Within PBEsol ΔSCF on r²SCAN+rVV10 geometries, a surface Zr atom (bonded to 6 O, and to C of the adsorbate; 1.4 Å below the adsorbate-free surface's top heavy atom) beside intact adsorbed Ru(EtCp)2 on bare m-ZrO2(-111) surface (coverage 0.75 per nm²) (remark: its lab check passed, but had no case like this; less sure for a transition metal in a compound) is found to have a core-level Zr 3d5/2 binding-energy shift (relative to the substrate's own line) of -0.02 eV.